DFT-PBEsol run on SnSi3 (space group P3m1) finished: a = 4.015 angstrom, c-axis length = 6.671 angstrom, density = 3.619 g/cm³, average distance from each atom to its closest neighbor = 2.418 angstrom, average distance between Sn and its 4 nearest neighbours = 2.542 angstrom
DFT-PBEsol run on (11-20)-oriented delta-WN surface, 5.7-Å-thick slab finished: work function φ = 4.50 eV; vs experimental value: WN (phase not stated): work function = 5 eV (capacitor top electrode material)
DFT-PBE run on (110)-oriented HfZrN2 surface (space group P4/mmm), 4.6-Å-thick slab finished: surface energy σ = 1.46 J/m²
PBE0@PBE run on calcite-type AlBO3 (space group R-3c), Ge substituting for B, 1 in 8 finished: calculated largest eigenvalue gap in the neighborhood of the Fermi level = 4.193 eV, calculated HOMO-LUMO energy gap ΔE_HL = 2.499 eV, net spin magnetisation per cell = 1 Bohr magnetons, max. atomic spin moment m_s = 0.264 Bohr magnetons